First-principles data

When B4SbAs3 [P-43m] is calculated with GGA-PBE, the V/N is 15.0 Å3/atom. We ran r2SCAN meta-GGA on rhombohedral Ba2BiTaO6 ((0001)-plane biaxial strain: -3%) and found that its harmonic mean of the directional hole effective masses is 0.391 mₑ. We ran mBJ on CuCrO2 [C2/m] ((001)-plane biaxial strain: +0.5%) and found that its net magnetic moment μ is 0.00 μ_B/atom. We ran GW (G₀W₀@PBE) on AlAsO4 [I-4] and found that its calculated electronic band gap is 7.67 eV. Measurements on CaTiO3 (orthorhombic perovskite, Pnma) find a smallest direct gap of 3.5 eV (Gamma-Gamma, approximate). We ran GW (G₀W₀@LDA) on CaTiO3 [P4mm] and found that its calculated minimum direct energy gap is 4.756 eV. We ran GGA-PBE on Al2PSb [R3m] and found that its harmonic mean of the directional hole effective masses is 0.223 mₑ. We ran GGA-PBE on an ultrathin sheet of CdCoBr4 (under an in-plane biaxial strain of -2%) and found that its mean nearest-neighbor separation is 2.638 Å, its thickness between the outermost atoms is 3.121 Å, its shortest Cd nearest-neighbour distance is 2.772 Å and its longest Cd bond length in the first coordination shell is 2.774 Å. When HfTi3O8 [Cmmm] is calculated with GGA-PBE, the V/N is 11.2 Å3/atom. When Mg3Se2S [Imm2] is calculated with GGA-PBE, the conduction-band effective mass is 0.21 mₑ. When ZrO2 [Pca21] is calculated with GGA-PBE, the energy difference ΔE with respect to the fluorite structure is -47.73 meV per atom. Experimentally, unstrained TiO2 (phase not stated) has a band gap of 3.2 eV (bulk). We ran HSE06 hybrid DFT on TiO2 [P21/c] (on the lattice of HfO2) (remark: doubtful: a control may not isolate what it is meant to, or may not be quite as described) and found that its calculated electronic band gap is 4.11 eV. When WMoPtSi3 [Amm2] is calculated with GGA-PBEsol, the density of states within about 0.2 eV of the Fermi energy is 0.693 states/eV per atom. When cubic perovskite KNiF3 [Pm-3m] (+1.5% (001) biaxial strain, out-of-plane dimension fixed) is calculated with GGA-PBE (remark: not the ground state), the mean nearest-neighbor separation is 2.220 Å, the shortest Ni nearest-neighbour distance is 2.035 Å and the longest Ni bond length in the first coordination shell is 2.065 Å. We ran r2SCAN meta-GGA on Sc3Ga3AlN7 [Cm] and found that its D_calc is 5.434 g/cm3, its mean nearest-neighbor separation is 2.092 Å, its length of lattice vector a is 13.34 Å, its b lattice parameter is 3.082 Å, its c is 7.512 Å and its angle β between the conventional lattice vectors a and c is 111.8 degrees. We ran PET-OMAD-S (machine-learned potential) on Ge3Si [P3m1] (-2.4% uniaxial deformation along [1-100]) and found that its V/N is 21.7 Å3/atom. We ran revTPSS on CoNiCu2 [Imm2] (+3% uniaxial strain along [001]) and found that its calculated electronic band gap is 0.00 eV. When ScAgBr4 [P2/m] (-2.4% [001] uniaxial strain, lateral dimensions fixed) is calculated with PBE+D3(BJ), the harmonic mean of the directional hole effective masses is 1.008 mₑ, the E_strain is 1.786 meV per atom and the applied uniaxial stress (σ > 0 for tension) is -0.793 GPa. When Pb2SiC [P-6m2] is calculated with DFT-LDA (remark: without LO-TO splitting), the highest optical phonon frequency at Γ is 326 1/cm. When SrLa2MnO5 [I4/mcm] is calculated with PBE+U, the V/N is 15.6 Å3/atom. When CsCl-type RhAl is calculated with SevenNet-0 (machine-learned potential), the longitudinal wave speed cL in a polycrystal is 5.903 km/s, the transverse sound velocity vt of the polycrystalline aggregate is 2.580 km/s and the Debye temperature (elastic) is 363.8 K. When HfZr3O8 [P-4m2] (-2.4% uniaxial strain along [001]) is calculated with GGA-PBE, the E_strain is 5.866 meV per atom and the applied uniaxial stress (σ > 0 for tension) is -6.968 GPa. We ran rSCAN on Mg2GeSiN4 [Pc] (+1% uniaxial strain along [100]) and found that its calculated electronic band gap is 4.13 eV. As measured, AlTaO4 (alumotantite, Pbcn) at ambient pressure has a density of 7.47 g/cm³. We ran GGA-PBEsol on AlTaO4 [Cmc21] (at 5 GPa) and found that its length of lattice vector a is 3.609 Å, its b lattice parameter is 15.85 Å, its c is 4.831 Å, its D_calc is 6.539 g/cm3 and its mean nearest-neighbor separation is 1.835 Å. When a sheet of TiSSe is calculated with rSCAN, the electron affinity (EA) is 5.77 eV. When Li2BiSbO6 [P4/m] (at 12 GPa) is calculated with GGA-PBE, the conduction-band effective mass is 0.23 mₑ. Experimentally, Sn (Fd-3m) has a bulk modulus of 42.5 GPa (semiconducting form). We ran GFN1-xTB (tight binding) on diamond cubic Sn and found that its bulk modulus is 59 GPa. When ZnRuP2 [R3m] ((0001)-plane biaxial strain: +2.4%) is calculated with AM05, the calculated electronic band gap is 0.00 eV. When SnGeTi2O8 [P3] (at 1.5 GPa) is calculated with GGA-PBEsol, the conduction-band effective mass is 1.65 mₑ. When Ba2V2O7 [Cmcm] is calculated with PBE+U, the net magnetic moment μ is 0.00 μ_B/atom. When In2Ga2SSe3 [P3m1] (-3% uniaxial deformation along [11-20]) is calculated with GW (G₀W₀@PBEsol), the calculated electronic band gap is 1.36 eV. When dhcp Pd [P63/mmc] is calculated with PET-OMat-S (machine-learned potential) (remark: without LO-TO splitting), the highest optical phonon frequency at Γ is 209 1/cm. We ran GGA-PBEsol on LaNbO4 [P2/c] and found that its Debye temperature (elastic) is 434.1 K.